First-principles data

- the reaction CCC(C)O* → CCO* + C2* on Mo(110): harmonic transition-state theory on rev-vdW-DF2 (remark: this method missed its lab check on barriers) log10 of the rate constant of the forward reaction in s⁻¹ at 200 °C 9.1, log10 of the rate constant of the forward reaction in s⁻¹ at 300 °C 10.0, log10 of the rate constant of the forward reaction in s⁻¹ at 400 °C 10.6, log₁₀(k_−1/s⁻¹), reverse step, per site with θ = 1 for each reacting adsorbate, T = 300 °C 2.0
- elementary step CH3CC* + * → CH2CC* + H* on Ru(0001): harmonic transition-state theory on rev-vdW-DF2 (remark: this method missed its lab check on barriers) log10 of the rate constant of the forward reaction in s⁻¹ at 200 °C 6.4, log10 of the rate constant of the forward reaction in s⁻¹ at 300 °C 7.6, log10 of the rate constant of the forward reaction in s⁻¹ at 400 °C 8.4, log₁₀(k_−1/s⁻¹), reverse step, per site with θ = 1 for each reacting adsorbate, T = 300 °C 7.9